Calculated properties

α-copper gallium oxide(11-20) surface, against: water by band alignment in DD-RSH-CAM (as a correction to r2SCAN) → margin for making hydrogen at pH 7 by DD-RSH-CAM 1.32 eV, margin for making oxygen at pH 7 by DD-RSH-CAM 0.68 eV, limiting margin for splitting neutral water by DD-RSH-CAM 0.68 eV
tetragonal Ba₂BrO₃Tl(001) surface (#129), against: water by band alignment in DD-RSH-CAM (as a correction to r2SCAN) → margin for making hydrogen at pH 7 by DD-RSH-CAM -0.81 eV, margin for making oxygen at pH 7 by DD-RSH-CAM 1.48 eV, limiting margin for splitting neutral water by DD-RSH-CAM -0.81 eV